Computed values

Crystal & Symmetry & Case & Method & Remark & Result \\
\hline
Li2PbSnS2Se2 & No. 111 & ordering with P2 symmetry, 67% of pairs unlike & r2SCAN+rVV10 & doubtful: it includes the strain energy of another functional's geometry & relative energy E_rel (reference: C2 ordering) 8.174 meV per atom \\
intermetallic Co2Cu5Al & No. 166 & +0.75% uniaxial strain parallel to [0001] & r²SCAN & - & net magnetization 0.5 Bohr magnetons per atom \\